Computed values

caesium hexafluorobismuthate (R-3) was studied in SevenNet-0 (machine-learned potential), where its formation energy from the elements equals -2.21 eV/atom.

Within PBE, In2Ga2Sb3P (Fmm2) (remark: doubtful: it includes the strain energy of another functional's geometry) is found to have a formation energy from the elements of -0.15 eV/atom.

Within revPBE+D3(BJ), a sheet of BiSbTeSe2 (remark: doubtful: it includes the strain energy of another functional's geometry) is found to have a formation energy from the elements of -0.14 eV/atom.

Within PBE, PtMgO2 (R-3m) is found to have a formation energy from the elements of -1.45 eV/atom.